Simulation summary

- Al2PAs [C2/m]: PET-OMAD-S (machine-learned potential) bulk modulus 67 GPa
- trigonal ZnCd2Mg3Te6 [P3m1]: DFT-HSE06 calculated VBM–CBM gap 1.9 eV
- rhombohedral Al5In2Sb7 [R3m], using the In2Ga5Sb7 cell parameters: MACE-MPA-0 (machine-learned potential) frequency of the lowest Γ-point optical mode (negative values denote imaginary frequencies) 23.98 1/cm
- monoclinic Lu4N2TeSSe [Cm]: DFT-r2SCAN calculated VBM–CBM gap 1.5 eV
- orthorhombic In3CsBr4 [Cmmm]: MACE-MPA-0 (machine-learned potential) G_VRH 5.56 GPa, Young's modulus E in the Hill approximation 14.85 GPa, Poisson's ratio (Voigt–Reuss–Hill average) 0.335, longitudinal acoustic velocity (polycrystalline average) 2.360 km/s, transverse elastic wave velocity in the polycrystal 1.175 km/s, Debye temperature derived from elastic moduli 113.8 K
- triclinic As4O2Se3S [P1]: rVV10 bulk modulus 21 GPa
- tetragonal CuAu2Ti [P4/mmm]: DFT-PBEsol enthalpy of formation -0.3 eV per atom
- cubic Ir4YLa [F-43m]: DFT-HSE06 (remark: doubtful: the average over energy may be far from the value at the Fermi level itself, and can even change the other way) N(E) within ~0.2 eV of E_F 0.356 states/eV per atom
- trigonal ordered In0.5Ga0.5Sb0.25As0.75 [P3m1]: PET-OMat-S (machine-learned potential) bulk modulus 49 GPa
- cubic InCsCl3 [Fm-3m]: DFT-PBEsol enthalpy of formation -1.5 eV per atom
- tetragonal HgCsF [P4/nmm]: DFT-PBEsol hole eff. mass (directional harmonic avg.) 1.130 m₀, G_VRH 7.55 GPa, Young's modulus E in the Hill approximation 19.96 GPa, second-order elastic constant C11 32.59 GPa, second-order elastic constant C12 22.99 GPa
- trigonal HfSSe [P3m1], under biaxial strain of -1.5% in the (0001) plane: PET-MAD-S 1.6+D3(BJ) (machine-learned potential) average volume per atom 23 Å³/atom
- Mg2SeTe [P4/mmm], +1.12% shear strain between [100] and [001]: DFT-HSE06 average distance from each atom to its closest neighbor 2.848 Å, minimum distance from Te to its nearest neighbors 2.848 Å, d_max from Te to its first coordination shell 2.859 Å
- orthorhombic AlRu4Nb3 [Cmmm]: DFT-r2SCAN enthalpy of formation -0.5 eV per atom
- monoclinic Ba4PI4Br [C2/m], under biaxial strain of +1.6% in the (100) plane: DFT-r2SCAN frequency of the lowest Γ-point optical mode (negative values denote imaginary frequencies) 18.47 1/cm, average electronic part of the relative permittivity 3.700, static refractive index n(0) averaged over directions 1.924
- rhombohedral ordered Cs1.5RbLi0.5Sb [R-3m]: rev-vdW-DF2 average volume per atom 44 Å³/atom
- PtNi2Al3 [P4/mmm]: vdW-DF enthalpy of formation -0.7 eV per atom
- rhombohedral CoNiO2 [R-3m], under biaxial strain of +3.6% in the (0001) plane: DFT-HSE06 (remark: without LO-TO splitting) maximum zone-center phonon frequency (no LO-TO splitting) 766 1/cm
- monoclinic Zn2Ba3Sb4 [C2/m]: HISS (remark: without LO-TO splitting) maximum zone-center phonon frequency (no LO-TO splitting) 194 1/cm
- tetragonal Fe2Sr2OSe2F2 [I4/mmm], at p = 4 GPa: rVV10 net magnetic moment μ 0.8 μ_B/atom
- hexagonal CoRuTa [P6_3/mmc], +3% [0001] uniaxial strain: MACE-MPA-0 (machine-learned potential) elastic strain energy 13.04 meV atom⁻¹, σ (uniaxial, tension positive) 9.627 GPa
- W5TaN6 [P3m1]: DFT-r2SCAN N(E) within ~0.4 eV of E_F 0.649 states/eV per atom
- orthorhombic BiInCdMg [Pmmm], -2.4% [001] uniaxial strain: MACE-MPA-0 (machine-learned potential) (remark: doubtful: it relaxed to a cell whose proportions differ from the given one's by over 8%) average volume per atom 26 Å³/atom
- rhombohedral ordered In0.5Ga0.5Se [R3m]: RS-DDH+SOC calculated lowest direct bandgap 1.355 eV